DFT results

1. freestanding (100)-oriented ZrO2 thin film 6 cation layers thick, cut from the ferroelectric orthorhombic Pca2_1 phase, polarization along c, 1×2 supercell of 51 Å², unpassivated, 1 Nb on Zr sites and 1 N on O sites, dopants at the surface cation layer: r²SCAN+rVV10 (remark: not checked against measurements) mean Nb ECoN 4.0, mean distance from Nb to its bonded neighbours 1.905 Å, average net Bader charge per Nb atom 2.62 e, mean number of cations bound to N 4, mean distance from N to its bonded neighbours 2.180 Å, average net Bader charge per N atom -1.59 e